Simulation summary

Formula & Symmetry & Method & Result \\
\hline
ScAgGa & #187 & DFT-PBEsol & resistivity times mean free path, ρλ (mean over directions) 10.02 10⁻¹⁶ Ω m²; resistivity times mean free path, ρλ (in the basal plane) 15.10 10⁻¹⁶ Ω m²; resistivity times mean free path, ρλ (along c) 5.987 10⁻¹⁶ Ω m²; Poisson's ratio (Hill average) 0.275; longitudinal speed of sound in a polycrystal 4.886 km/s; transverse speed of sound in a polycrystal 2.724 km/s \\
Mo2AlSb3 & P-4m2 & DFT-PBEsol & resistivity times mean free path, ρλ (mean over directions) 22.16 10⁻¹⁶ Ω m²; resistivity times mean free path, ρλ (in the basal plane) 19.18 10⁻¹⁶ Ω m²; resistivity times mean free path, ρλ (along c) 32.13 10⁻¹⁶ Ω m² \\
BaRhAg2 & R3m & DFT-PBEsol & resistivity times mean free path, ρλ (mean over directions) 16.86 10⁻¹⁶ Ω m²; resistivity times mean free path, ρλ (in the basal plane) 12.52 10⁻¹⁶ Ω m²; resistivity times mean free path, ρλ (along c) 55.22 10⁻¹⁶ Ω m²; Poisson's ratio (Hill average) 0.339 \\
MgSc2In & P4/mmm & DFT-PBEsol & resistivity times mean free path, ρλ (mean over directions) 15.99 10⁻¹⁶ Ω m²; resistivity times mean free path, ρλ (in the basal plane) 14.31 10⁻¹⁶ Ω m²; resistivity times mean free path, ρλ (along c) 20.90 10⁻¹⁶ Ω m²; Poisson's ratio (Hill average) 0.248; longitudinal speed of sound in a polycrystal 5.135 km/s; transverse speed of sound in a polycrystal 2.973 km/s \\
InRhTe$_{2}$ & #166 & DFT-PBEsol & resistivity times mean free path, ρλ (mean over directions) 18.37 10⁻¹⁶ Ω m²; resistivity times mean free path, ρλ (in the basal plane) 13.46 10⁻¹⁶ Ω m²; resistivity times mean free path, ρλ (along c) 67.76 10⁻¹⁶ Ω m²; Poisson's ratio (Hill average) 0.443 \\
LiNiTe2 & R-3m & DFT-PBEsol & resistivity times mean free path, ρλ (mean over directions) 11.38 10⁻¹⁶ Ω m²; resistivity times mean free path, ρλ (in the basal plane) 10.00 10⁻¹⁶ Ω m²; resistivity times mean free path, ρλ (along c) 15.69 10⁻¹⁶ Ω m²; Poisson's ratio (Hill average) 0.318; longitudinal speed of sound in a polycrystal 3.264 km/s; transverse speed of sound in a polycrystal 1.685 km/s \\
NbPt$_{2}$Al & #123 & DFT-PBEsol & resistivity times mean free path, ρλ (mean over directions) 8.778 10⁻¹⁶ Ω m²; resistivity times mean free path, ρλ (in the basal plane) 7.816 10⁻¹⁶ Ω m²; resistivity times mean free path, ρλ (along c) 11.65 10⁻¹⁶ Ω m²; Poisson's ratio (Hill average) 0.341; longitudinal speed of sound in a polycrystal 4.900 km/s; transverse speed of sound in a polycrystal 2.408 km/s \\
La$_{2}$GaTe & #123 & DFT-PBEsol & resistivity times mean free path, ρλ (mean over directions) 20.45 10⁻¹⁶ Ω m²; resistivity times mean free path, ρλ (in the basal plane) 22.17 10⁻¹⁶ Ω m²; resistivity times mean free path, ρλ (along c) 17.70 10⁻¹⁶ Ω m²; Poisson's ratio (Hill average) 0.362 \\